1. tetragonal Ti₄Ru₅Si [P4/mmm, #123], neutral silicon on the ruthenium site (site 3 of 3), 40-atom cell: r2SCAN maximum host-atom displacement Δr_max 0.222 Å
2. orthorhombic IrPdGe₂ [Pmn2₁, #31], neutral germanium on the palladium site, 32-atom cell: HSE06 density of states within about 0.4 eV of the Fermi energy 0.187 states/eV per atom
3. tetragonal Ta₈Co [I4/mmm, #139], (110) face, 13.5 Å film: HSE06 computed electronic band gap 0.00 eV
4. CaBiO3 [R3], Na substituting for Ca (site 2 of 2), 12.5% Na: PBEsol+D3(BJ) computed largest spacing between adjacent energy levels near the Fermi level 1.603 eV, computed ε(lowest unoccupied) − ε(highest occupied) 0.000 eV
5. tetragonal FePd₂Cu [I4/mmm, #139], (100) face, 5.8 Å film: HSE06 (remark: doubtful: it includes the strain energy of another functional's geometry) surface energy 1.51 J m-2
6. orthorhombic chromium antimony trisulfide (CrSbS₃) [Pnma, #62], (001) face, 12.5 Å film: PET-OMat-S (machine-learned potential) surface energy 0.10 J m-2
7. trigonal FeCo₇Pd₄ [P3m1, #156], zinc at the cobalt position (site 1 of 7), 14.3% Zn: OFR2 density of states within about 0.4 eV of the Fermi energy 0.905 states/eV per atom, spin polarization near the Fermi level -56.98 %, total spin magnetic moment of the cell 13.76 Bohr magnetons, largest local spin magnetic moment μ_spin 2.659 Bohr magnetons
8. orthorhombic Sr₄FeSbO₈ [Cmmm, #65]: SCAN+rVV10 (remark: not the ground state) largest local spin magnetic moment μ_spin 4.108 Bohr magnetons